| formula | space group | system | method | remark | result |
|---|---|---|---|---|---|
| NiAl | Pm-3m | Cu migration by the vacancy mechanism, on Al's site, paired with a vacancy of Al | optB86b-vdW on r2SCAN geometries | not checked against measurements; activation energies built on it missed their lab check | migration barrier in all three dimensions 2.23 eV; E_saddle,max (solute hops) − E_min (solute–vacancy pair) 2.23 eV |
| BeO | P63mc | I1 stacking fault on (0001), under 3% tensile strain along the plane's normal, counting the work against that constant stress | r2SCAN meta-GGA | - | dilatation normal to the fault plane 0.006 Å; −eΔφ across the fault, going toward the cation face (φ = electrostatic potential) -0.095 eV |
| Hf(NEt2)4 adsorbed on bare Cu2O(111) | - | coverage 0.81 per nm², intact | HSE06-D3//r2SCAN+rVV10 | not checked against measurements | E_slab+ads − E_slab − E_ads,free -3.67 eV |
| alpha-Al2O3 | R-3c | interstitial N | G0W0 from r2SCAN + r2SCAN relaxation energies | a lower state may be missing; the host's gap may be too narrow; not converged with the cell's size; not checked against measurements | trap level E_t − E_v (-/0) 4.51 eV |
| wurtzite AlN with Sb on 33.3% of the cation sites | - | stress-free, one quasi-random Al32Sb16N48 cell, single domain | GGA-PBEsol | not checked against measurements; the gap is narrow, which makes responses unsure | piezoelectric stress constant e31 0.27 C m⁻²; piezoelectric stress constant e15 0.07 C m⁻²; e31,f piezoelectric coefficient of a substrate-clamped film -0.11 C m⁻² |
| Ca-substituted wurtzite ZnO (8.33% cation-site substitution) | - | relaxed lattice parameters and positions (zero stress), one Zn44Ca4O48 SQS, no configurational averaging | DFT-LDA | not checked against measurements | clamped static relative permittivity perpendicular to the c axis 9.00; clamped static relative permittivity along the c axis 10.05 |
| fluorinated monoclinic ZrO2(-111), with 18.0 F per nm² | - | reaction Zr(hfac)3* + F* → Zr vacancy + ZrF(hfac)3(g) at a top Zr atom (originally bonded to already come out onto the surface, 6.4 Å from its site, and has 6 F), in a rebuilt form of the surface, 1.33 nm² cell | HSE06-D3(BJ)//r2SCAN+rVV10 | not checked against measurements; crowded by its periodic images; the surface has many rebuilt forms, and lower ones may exist; the surface is metastable, as it has a lower form | E_des of the etch product 2.92 eV |
| clean Cu(111) | - | (cyclopentadienyl)tris(dimethylamido)hafnium adsorbed on a full inhibitor layer of HCOOH (bound by HCOOH → CHO2* + ½ H2; 6.7 per nm²), less one molecule per cell,, A = 1.48 nm² per cell | r2SCAN+rVV10 | not checked against measurements; the inhibitors move aside, over an unknown barrier | energy change on adsorption of the intact molecule (negative if bound) -0.97 eV |
| ZrSiO4 | I41/amd | vacancy of Si, charge -1, spin 1/2, about C1 symmetry, nucleus: O with 1 Si at 1.63 Å and 2 Zr at 2.17 to 2.23 Å, 2.67 Å from the atom with the most spin | PBEsol on HSE06 geometries | the state is in doubt | isotropic ¹⁷O HFCC -6.99 MHz; ¹⁷O axial hyperfine parameter b with A∥ = a + 2b -4.09 MHz; C_Q(¹⁷O) -2.28 MHz; net unpaired spin inside the atomic Voronoi polyhedron 0.024 electrons |
| perovskite SrTiO3:Ba (3 Ba_Sr per 4 f.u.) | - | lowest arrangement found, (001) film clamped to the lattice of SrMoO3, space group Pm | HSE06 on r2SCAN+rVV10 geometries | not checked against measurements; for one orientation of the dopants | theoretical band gap 3.62 eV |
| amorphous ternary oxide containing indium and gallium in a mole ratio of 1 to 5 | - | Ga atom (bonded to 4 O at 1.86 to 1.91 Å), undefected host, quenched structure no. 1 | r2SCAN with semicore states | such values missed their lab check; a learned potential made the glass | C_Q (e²qQ/h) of ⁷¹Ga 13.4 MHz |
| W(OH)* → W* + OH* step on silicon-terminated tetragonal WSi2(112) | - | - | rev-vdW-DF2 | this method missed its lab check | E_TS − E_IS, with the adsorbed reactant as initial state 1.78 eV |
| one Al atom on free-standing pristine monolayer 1H-MoS2, at 4% biaxial tension | - | where it lands | r2SCAN+rVV10 | the spin state depends on the k-mesh | Hirshfeld spin population of Al, N↑ − N↓ 0.01 μB; total magnetization 1 μB |
| Hf in place of one Si atom 4.4 Å below the Si-terminated C54-TiSi2(111) surface | - | axes a < b < c | RPBE on rescaled rev-vdW-DF2 geometries | the same calculation in rev-vdW-DF2 missed its lab check on pure metals; the clean surface is partly reconstructed | substitution energy of Hf for Si relative to bulk Hf and bulk Si 1.22 eV |
| glassy InGaZnO4 | - | O atom (bonded to 2 In and 1 Ga; to 2 In, 1 Ga and 1 Zn without the defect; 2.74 Å from the defect) at an O vacancy holding one H (charge +1; as H on metal; the missing O was bonded to 2 In and 2 Zn; nearest metals Zn at 1.9 Å, In at 2.0 Å, In at 2.4 Å, Zn at 2.5 Å and Zn at 3.8 Å) | r2SCAN meta-GGA | such values missed their lab check; a learned potential made the glass | ¹⁷O quadrupolar coupling constant C_Q 5.02 MHz; η_Q 0.19 |
| the gas-phase ligand exchange In(CH3)3 + Al(C2H5)3 → In(C2H5)(CH3)2 + Al(C2H5)2(CH3) | - | - | PW6B95-D3(BJ)//ωB97X-D3(BJ) | not checked against measurements | reaction enthalpy ΔH_r (298 K) -2.2 kJ/mol |